Calculated properties

Task: estimate the AM05 result for cubic VKCs$_{2}$Br$_{6}$ [Fm$\bar{3}$m, cubic].
Answer: magnetic moment per atom 0.20 μB per atom

Task: estimate the DFT-PBEsol result for monoclinic Fe$_{9}$Ge [C2/m, monoclinic] ([001] axis strained by +2.4%, remaining dimensions unchanged).
Answer: magnetic moment per atom 2.04 μB per atom

Q: What does DFT-PBEsol give for tetragonal Sc$_{2}$Pr$_{2}$PbO$_{7}$ [I4/mmm, tetragonal] (under 4 GPa)?
A: The magnetic moment per atom is 0.33 μB per atom.

Q: What does HSE06+D3 give for cubic C$_{4}$H$_{12}$Br$_{4}$FeP [F$\bar{4}$3m, cubic] (under 1 GPa)?
A: The magnetic moment per atom is 0.23 μB per atom.